Calculated properties

Within vdW-DF, a substitutional Bi impurity at the Se site in cinnabar-type mercury selenide (sublattice concentration 1/12) (remark: doubtful: it includes the strain energy of another functional's geometry) is found to have a substitution energy of 1.24 eV.
Within PET-MAD-S 1.6 (machine-learned potential), Ac substituting for Ba in BaY2O4 [Cmcm] (1 in 4) is found to have a substitution energy of -0.10 eV.
Within HSE06, Al substituting for Mg (next to 3 Se and 1 Te) in Mg2Cd4Se5Te [P3m1] (1 in 8) (remark: doubtful: it includes the strain energy of another functional's geometry) is found to have a substitution energy of 2.22 eV.
Within PBEsol, a substitutional vanadium impurity at the Ti site in ZnTi₂N MAX phase (sublattice concentration 1/16) is found to have a substitution energy of 0.71 eV.
Within PET-OMat-S (machine-learned potential), Ca substituting for Rb in RbBaBr3 [Pmmn] (1 in 6) is found to have a substitution energy of 0.28 eV.
Cu substituting for V in Sr3V2O8 [R-3m] (1 in 4) was studied in HSE06 (remark: doubtful: it includes the strain energy of another functional's geometry), where its substitution energy equals 13.08 eV.
Within r2SCAN+D3(BJ)-ATM, a substitutional Na impurity at the Ca site in calcium thiosilicate [Fddd] (sublattice concentration 1/8) (remark: doubtful: it includes the strain energy of another functional's geometry) is found to have a substitution energy of 3.58 eV.
Si substituting for Zn (12-fold site) in Zr3Zn3N [Fd-3m] (1 in 12) was studied in vdW-DF (remark: doubtful: it includes the strain energy of another functional's geometry), where its substitution energy equals -0.21 eV.